| crystal | space group | system | theory | remark | result |
|---|---|---|---|---|---|
| orthorhombic LuYAl₂O₆ | Pmn2₁ | neutral lutetium monovacancy (V_Lu) | DFT-r2SCAN | - | change of the net moment by a vacancy 3 μB |
| trigonal Sr₃HfTiGeO₉(011̄2) surface | P3m1 | - | DFT-r2SCAN | - | surface energy 1.2 J/m2 |
| trigonal MgRe₂N₄ | P3̄m1 | - | DFT-r2SCAN | - | bulk modulus 129 GPa |
| monoclinic K₂Cd₃Te₄ | C2/c | neutral cadmium monovacancy (V_Cd) | r2SCAN+rVV10 | - | change of the net moment by a vacancy 0.00 μB |
| tetragonal Si₃C | I4̄2d | - | HSE06+D3 | - | calculated least direct gap 1.27 eV; density 2.84 g/cm³; energy above competing phases 244 meV/atom |
| trigonal ScVTe₂(112̄0) surface | P3̄m1 | sites: 1 | RPA, on RPBE's structures | - | adsorption energy of H in the RPA -0.88 eV |
| orthorhombic MgB₂C₂ | Cmce | compare: elements | DFT-PBEsol | - | volume in PBEsol 9.48 Å³ per atom; formation energy in PBEsol -0.144 eV per atom |
| trigonal Cs₂K₇Sb₃ | P3̄m1 | - | the study of doping limits (r2SCAN, against HSE06's band edges) | - | n-type doping limit below the conduction-band bottom 0.56 eV |
| cubic GeSi₆₄ | P4̄3m | - | DFT-r2SCAN | - | density 2.38 g/cm³; energy above competing phases 70 meV/atom; cohesive energy 4.59 eV/atom; states at Fermi level 0.25 per eV per atom |
| BeZnAsI | Pna21 | (010) surface, against: water | HSE06, as a correction to r2SCAN+rVV10 | - | ionisation energy by HSE06 5.85 eV; electron affinity by HSE06 2.86 eV |
| orthorhombic barium ferrate | Pnma | - | r2SCAN+rVV10 | - | shear modulus 16 GPa; Young's modulus 45 GPa |
| orthorhombic RbBa₂YTe₄ | Cmmm | - | r2SCAN+rVV10 | - | calculated band gap 1.8 eV |
| Ba31O30(OH)Cl | I4mm | - | DFT-r2SCAN | - | shear modulus 33 GPa; Young's modulus 85 GPa |
| monoclinic W₃SeS₅ | Cc | - | r2SCAN+rVV10 | - | density 7.86 g/cm³; energy above competing phases 1 meV/atom; cohesive energy 5.67 eV/atom |
| cubic Ta₇CuC₈ | Fm3̄m | - | DFT-r2SCAN | - | volume 11 Å³/atom |
| tetragonal Pb₁₅MoS₁₆ | I4/mmm | - | r2SCAN+rVV10 | the magnetic order is undecided | largest atomic moment 2.26 μB; magnetisation 0.05 T; size of the spin polarisation at Fermi level 44 %; lead of parallel spins over the best other order -3 meV per magnetic atom |